Computed values

When an oxygen dopant on a carbon site (next to 3 Hf and 3 Zr) in rhombohedral ordered Hf1.5Zr0.5CN (space group R3m) (1 out of 8) is calculated with r2SCAN meta-GGA, the substitutional energy is -2.89 eV.